Calculated properties

Calculations on neutral antisite tin on the magnesium sublattice in MgLaSn [P6₃/mmc] (36-atom simulation cell) with r2SCAN meta-GGA yield a density of states within about 0.4 eV of the Fermi energy of 0.348 states/eV per atom.

With MACE-MPA-0 (machine-learned potential), we obtain for the (010) surface of Mg2Zn2Se3Te [Cm] (4.2 Å film) a specific surface energy of 0.27 J/m².